Calculated properties

Crystal & System & Theory & Remark & Result \\
\hline
amorphous HfO$_{2}$ surface with F at an areal density of 6.7 atoms/nm² & surface O atom (bonded to 3 Hf, and to Al of the adsorbate; 3.1 Å below the adsorbate-free surface's top heavy atom) beside intact adsorbed AlMe2Cl, 0.84 nm⁻² coverage & r2SCAN ΔSCF on r2SCAN+rVV10 geometries & its lab check passed, but had no case like this; one small patch, and a learned potential made the glass; the surface is metastable, as it has a lower form & BE(O 1s) relative to E$_{vac}$ of the surface prior to adsorption (single-line experimental calibration) 536.63 eV; XPS chemical shift of O 1s from the substrate component 1.00 eV; ΔBE_initial(O 1s) vs. substrate peak 0.79 eV; final-state contribution to the O 1s core-level shift relative to the substrate peak 0.21 eV \\
amorphous Ta2O5 with 4.7 OH per nm² & surface O atom (bonded to H and Ta, and to Hf of the adsorbate; level with the adsorbate-free surface's top heavy atom) beside the adsorbed product of the step O-H* + O-Hf(NMe2)3* → (O)2Hf(NMe2)2* + HNMe2 (earlier: Hf(NMe2)4 binds at O-H and loses NMe2 as HNMe2), coverage 0.79 per nm² & HSE06 ΔSCF on r2SCAN+rVV10 geometries & its lab check passed, but had no case like this; one small patch, and a learned potential made the glass; the surface is metastable, as it has a lower form; the product may have lower forms & BE(O 1s) relative to E$_{vac}$ of the surface prior to adsorption (single-line experimental calibration) 537.35 eV; XPS chemical shift of O 1s from the substrate component 2.04 eV \\